compound  space group  case  observed  method  remark  result
Cu2Zn3(100) surface  Fdd2  6.5 Å thick film  -  r²SCAN  -  calculated band gap 0.00 eV
AgGe2P3  Cc  -  -  HSE06  -  calculated band gap 0.45 eV
Nb5Ir4Pd  P4/mmm  (110) surface, 4.0 Å film  -  HSE06  -  calculated band gap 0.00 eV
Y4InSe2S  I4/mmm  -  -  WC  -  density of states within about 0.4 eV of the Fermi level 0.309 states/eV per atom
SrPd2InSi  P4/nmm  -  -  PET-OMat-S (machine-learned potential)  -  elastic constant C44 32.43 GPa; Poisson's ratio (Hill average) 0.348
CdGaSbSe(11-20) surface  R3m  15.1 Å thick film  -  PBEsol  -  ionization energy 4.95 eV
Sc4SnBiN2(11-20) surface  P-6m2  8.3 Å thick film  -  LDA  -  work function 3.72 eV
Pd12CuSn6  R-3  neutral interstitial N, cell size N_atoms = 38  -  HSE06  -  density of states within about 0.4 eV of the Fermi level 0.278 states/eV per atom
Sn3Ge4SeTe6  Cm  neutral Se-on-Te antisite (site 6 of 6), 42-atom cell  -  PBEsol  -  mean outward shift of the defect site's first shell of neighbours -0.143 Å; largest shift of a host atom 0.145 Å
Co3Pd2CuSe8  R3m  Pt atom occupying a Pd lattice site (4-fold site), 1 out of 4  -  r2SCAN+SOC  -  density of states within about 0.4 eV of the Fermi level 0.413 states/eV per atom
Mo4CoGaS8  F-43m  -  -  HSE06  doubtful: the cell's symmetry or starting geometry may have kept it from a lower structure  calculated band gap 0.00 eV
In7N2PAs4  Imm2  neutral N vacancy (site 1 of 2), cell size N_atoms = 28  -  HSE06  -  calculated widest gap near the Fermi level 0.350 eV; calculated gap between filled and empty levels 0.000 eV
ScInS3  -  free-standing 2D crystal  -  OFR2  -  electron affinity 4.38 eV
Mg2SiO4  Fd-3m  -  Mg2SiO4 (forsterite, Pnma): band gap = 8.7 eV (300 K, normal-incidence specular reflectance)  CAM-B3LYP  -  calculated widest gap near the Fermi level 10.43 eV; calculated gap between filled and empty levels 10.43 eV
ZnBr2  I-42d  Hg substituting for Zn, 1 in 10  -  PET-OMat-S+D3(BJ) (machine-learned potential)  -  substitution energy 1.33 eV
Mg6Pt2Ag(10-11) surface  P-3m1  3.6 Å thick film  -  PBEsol  doubtful  density of states within about 0.2 eV of the Fermi level 0.342 states/eV per atom
Ca2PbSnO6  P21/c  -  -  r²SCAN  -  volume 13.0 Å³/atom
Zr2Ni4ZnAl  P-3m1  -  -  MS-B86bl  -  density of states within about 0.2 eV of the Fermi level 0.683 states/eV per atom
Ba2MgAg3Zn4  P-4m2  neutral interstitial Zn, 30-atom cell, chemical potentials of the pure elements  -  r²SCAN  doubtful  formation energy 0.34 eV
LaCoAl6  P4/mmm  Ga atom occupying an Al lattice site (5-fold site), 1 out of 24  -  PET-OMAD-S (machine-learned potential)  -  substitution energy -0.60 eV
CsKAs2P  Fmmm  S atom occupying an As lattice site, 1 out of 12  -  r2SCAN0  doubtful  calculated widest gap near the Fermi level 1.320 eV
SnSb2Te4  R-3m  Co substituting for Sn, 1 in 4  -  r²SCAN  doubtful: the moment doesn't fit the electron count, so bands are partly filled on this k-mesh  net spin moment of the cell 2.406 μB; largest spin moment on one atom 1.974 μB
PtNi4(110) surface  I4/m  8.0 Å thick film  -  HSE06  -  density of states within about 0.2 eV of the Fermi level 0.177 states/eV per atom; spin polarisation near the Fermi level 26.41 %; largest spin moment on one atom 1.168 μB
Mg3La3Ir2Au(10-10) surface  P-62m  13.1 Å thick film  -  HISS  -  work function 2.36 eV
CdHgZn3Te5  Cm  -  -  HLE16  -  hole mass (harmonic mean over directions) 0.305 m_e
NaMnO4  P21/c  -  -  HSE06  -  formation energy -1.00 eV/atom
Nb6CuP2  P-62m  -  -  MACE-MPA-0 (machine-learned potential)  -  elastic constant C44 85.31 GPa; Poisson's ratio (Hill average) 0.356; longitudinal speed of sound in a polycrystal 6.026 km/s; transverse speed of sound in a polycrystal 2.852 km/s; elastic Debye temperature 380.6 K
Ca2Ta2O7(110) surface  C2/m  5.4 Å thick film  -  PET-MAD-S 1.6 (machine-learned potential)  -  surface energy 0.92 J/m2
MoNi6Zn  P4/mmm  -  -  BEEF-vdW  -  volume 11.8 Å³/atom
MgPtO3(11-20) surface  R3c  10.3 Å thick film  -  PBEsol  -  ionization energy 6.04 eV
Na2InBiI6  R3  Hf atom occupying a Bi lattice site, 1 out of 4  -  LDA  -  net spin moment of the cell 1.004 μB; largest spin moment on one atom 0.407 μB
TiI2O7  Cmc21  -  -  TM  -  calculated widest gap near the Fermi level 2.388 eV; calculated gap between filled and empty levels 2.388 eV